Computed values

DFT-HSE06 predicts that monoclinic Ti₃InN(0 1 0) (C2/m) (4.1 Å film) has a theoretical energy band gap of 0.00 eV.